First-principles data

With r2SCAN+rVV10, we obtain for Cd2Ge2As3P [C2] a me* (8° from a*) of 0.040 m_0, an effective mass mn* for electrons 8° away from the c axis of 0.055 m_0 and a me*[010] of 0.057 m_0.

With r2SCAN meta-GGA, we obtain for La2Cu4AlSi3 [P-4m2] a (ρλ)_max (worst transport axis) of 25.0 ×10⁻¹⁶ Ω m².